DFT results

Formula & Space group & System & Method & Remark & Surface energy per unit area [J m⁻²] \\
\hline
Ga$_{3}$AlN$_{2}$P$_{2}$(11$\bar{2}$0) surface & R3m & 3.5 Å thick film & r2SCAN+SOC & doubtful: it includes the strain energy of another functional's geometry & 0.46 \\
PdAg5 & Cmmm & (100) surface, 4.0 Å film & DFT-PBEsol & - & 1.26 \\
CuAlSSe(010) surface & Cc & 15.3 Å thick film & DFT-HSE06 & - & 0.50 \\
RbTlI2 & R3m & (11-20) surface, 14.7 Å film & DFT-PBEsol & - & 0.15 \\
TiIr$_{8}$(110) surface & I4/mmm & 23.0 Å thick film & DFT (LDA) & doubtful: it includes the strain energy of another functional's geometry & 3.77 \\
ZrPo(10$\bar{1}$0) surface & P6$_{3}$/mmc & 9.8 Å thick film & PET-MAD-S 1.6 (machine-learned potential) & - & 0.55 \\
Ag3Zn3Al & P63/m & (0001) surface, 4.4 Å film & DFT-HSE06 & doubtful: it includes the strain energy of another functional's geometry & 0.77 \\
RhSbO$_{4}$(110) surface & I4$_{1}$md & 11.6 Å thick film & DFT-PBEsol & - & 1.40 \\